## Sn in −3.5% strained Si(001) in the presence of Br (Δμ = −0.3 eV)
r2SCAN results
surface energy: 0.669 J/m²
mean surface stress: -0.0389 N/m
distance to a phase boundary: 0.66 eV
segregation energy: -0.459 eV

## Sn in +0.3% strained Ge(001) in the presence of Te (Δμ = −0.42 eV)
r²SCAN results
surface energy: 0.573 J/m²
distance to a phase boundary: 0.48 eV
segregation energy: -0.332 eV

## Si in +1% strained Ge(001) in the presence of I (Δμ = −0.39 eV)
r²SCAN results
surface energy: 0.686 J/m²
distance to a phase boundary: 0.32 eV
segregation energy: -0.0975 eV